DFT results

wurtzite ZnO in P63mc, Na on Zn's site next to a vacancy of O, charge 0, spin 1/2, about Cs symmetry, nucleus: Zn with 3 O at 1.93 Å, 3.36 Å from the atom with the most spin by DD-PBE0 on HSE06 geometries (remark: this charge is never the stable one) -> quadrupole coupling eQVzz/h of ⁶⁷Zn 46.6 MHz, net spin on the atom (in its Voronoi cell) 0.158 electrons